Calculated properties

| Formula | Symmetry | System | Functional | Remark | Emission width at 300 K (electron capture at charge +2) [eV] |
|---|---|---|---|---|---|
| Ga2MgSe2S2 | R-3m | Va_{Se} | r²SCAN+rVV10 with HSE06 band edges | further charges may be stable | 0.49 |